DFT results

With optB88-vdW, we obtain for the (010) facet of monoclinic Sc6BiSe3 (space group P21/m) (7.7-Å-thick slab) a work function Φ of 3.6 eV.

With HSE12, we obtain for the (101) facet of tetragonal Ti5WRu4 (space group P4/mmm) (9.0-Å-thick slab) a work function Φ of 3.5 eV.

With SOGGA, we obtain for the (10-10) facet of hexagonal Mg3Y3Rh2Zn (space group P-62m) (19.2-Å-thick slab) a work function Φ of 3.1 eV.

Calculations on the (100) facet of tetragonal BaZn3Ga (space group I4mm) (6.7-Å-thick slab) with HSE12s yield a work function Φ of 3.2 eV.